wurtzite ZnO (P6$_{3}$mc, No. 186), Cu$_{\mathrm{Zn}}$–V$_{\mathrm{Zn}}$, charge 0, spin 3/2, about C1 symmetry, nucleus: Zn with 4 O at 1.94 to 2.01 Å, 3.18 Å from the atom with the most spin by PBEsol on HSE06 geometries (remark: another electronic state than HSE06's; sensitive to the k-mesh; the isotropic part lacks core polarization) → isotropic ⁶⁷Zn hyperfine coupling a -5.21 MHz, axial ⁶⁷Zn hyperfine coupling b (A∥ = a + 2b) 0.96 MHz